DD-PBE0 on HSE06 geometries run on low quartz (SiO2), beryllium-for-silicon substitution (BeSi), charge -1, spin 1/2, about C1 symmetry, nucleus: O with 2 Si at 1.61 to 1.63 Å, 4.8 Å from the atom with the most spin finished: isotropic ¹⁷O hyperfine coupling a = -7.82 MHz, axial ¹⁷O hyperfine coupling b (A∥ = a + 2b) = -3.19 MHz, quadrupole coupling eQVzz/h of ¹⁷O = -5.72 MHz, net spin on the atom (in its Voronoi cell) = 0.016 electrons